Within r2SCAN, a (103)-oriented Au₂Mn surface (No. 139) is found to have a work function of 4.61 eV.
a (211)-oriented Cd₂Zr₃O surface (No. 213) was studied in r²SCAN+rVV10, where its work function equals 3.61 eV.
Within r²SCAN+rVV10, a (101)-oriented BeY₃Ge₂ surface (No. 62) is found to have a work function of 2.92 eV.
a (101̄0)-oriented Al₂Zn₃Ba surface (No. 191) was studied in r²SCAN+rVV10, where its work function equals 2.35 eV.